Simulation summary

[HSE06 ΔSCF on r2SCAN+rVV10 geometries] a-SiO₂ with CH₃ bonded to surface Si at 4.1 groups/nm², C atom (in C5H10O2; bonded to 3 H and C; one of 3 alike) of reacted tBuCOOH (turned into C6H13O2 (with CH3 from the slab, on Si)), coverage = 0.69/nm2 (remark: its lab check passed, but had no case like this; one small patch, and a learned potential made the glass; other products may be lower): carbon 1s ionisation energy referred to the adsorbate-free surface's vacuum level after calibration against a single measured line = 289.47 eV